Calculated properties

Crystal  Symmetry  System  experiment  Theory  Remark  Electron effective mass m* [m_e]
YGaAl₄N₆  Cm  ε_biax = +0.5% in the (001) plane  -  PBE  -  0.28
Sn₂OH₂  C2/m  ε_biax = +1.5% in the (010) plane  -  r2SCAN  -  0.74
PbCaZr₂O₆  P4/mmm  -  -  PBEsol  doubtful  0.69
YIn4N5  R-3m  -  -  r2SCAN  -  0.13
YScAlInN₄  Cm  -  -  RPBE  -  0.44
Sb2Se3  -  sheet  -  PBEsol  -  0.12
15R-zinc sulphide  R3m  +2.25% shear, axes [11-20] and [1-100]  unstrained ZnS (phase not stated): electron mass = 0.28 m_e (300 K)  PBE  -  0.17
ordered HTa₀.₅Nb₀.₅O₃  C2/c  -  -  PBE  -  2.44